Simulation summary

Task: estimate the HSE06 result for In4AlP4Sb (Imm2, orthorhombic) (+1.5% biaxial strain in the (001) plane).
Answer: calculated electronic band gap 0.99 eV

Task: estimate the LDA result for LaSH (P-6m2, hexagonal).
Answer: calculated electronic band gap 1.73 eV